Q: What does MS-PBEl give for CdRh₂Pt (space group No. 65) (on the lattice of PtRh2Zn)?
A: The D(E) averaged from about 0.2 eV below to about 0.2 eV above E_F is 0.855 states/eV per atom and the Fermi-surface average of v_F is 4.521 10⁵ m/s.

Q: What does DFT-HSE06 give for CoTiSi (space group No. 129) (at 5 GPa)?
A: The D(E) averaged from about 0.2 eV below to about 0.2 eV above E_F is 0.563 states/eV per atom.

Task: estimate the PBEsol+SOC result for Sr2CaRuO6 (space group I4/m).
Answer: D(E) averaged from about 0.2 eV below to about 0.2 eV above E_F 0.416 states/eV per atom, maximum spin magnetic moment on a single atom 1.226 μB and maximum absolute local orbital moment 0.045 μB

Q: What does DFT-HSE06 give for InGaNSb (space group Pmn21)?
A: The D(E) averaged from about 0.2 eV below to about 0.2 eV above E_F is 0.220 states/eV per atom.

Task: estimate the AM05 result for PbSiCSn (space group No. 160).
Answer: D(E) averaged from about 0.2 eV below to about 0.2 eV above E_F 0.295 states/eV per atom and Fermi-surface average of v_F 8.615 10⁵ m/s

Task: estimate the DFT-PBEsol result for ZnAuPdSc (space group No. 216).
Answer: D(E) averaged from about 0.2 eV below to about 0.2 eV above E_F 0.464 states/eV per atom, Fermi-surface average of v_F 7.020 10⁵ m/s, VRH shear modulus G 26.82 GPa, Young's modulus E in the Hill approximation 75.41 GPa, C11 146.9 GPa and C12 127.1 GPa

Task: estimate the DFT-r2SCAN result for B2 NiHf (space group No. 221).
Answer: D(E) averaged from about 0.2 eV below to about 0.2 eV above E_F 0.821 states/eV per atom, Fermi-surface average of v_F 5.035 10⁵ m/s, Drude plasma energy ħω_p averaged over directions 6.006 eV and (ρλ)_avg over directions 7.291 10⁻¹⁶ Ω m²

Task: estimate the DFT (LDA) result for Pt₃Ba (space group No. 166) (-4.5% uniaxial strain along [11-20]).
Answer: D(E) averaged from about 0.2 eV below to about 0.2 eV above E_F 0.576 states/eV per atom and Fermi-surface average of v_F 5.276 10⁵ m/s